Simulation summary

1. HgAgPSe₄ (Pc): DFT-r2SCAN (remark: without LO-TO splitting) top zone-centre optical mode 419 1/cm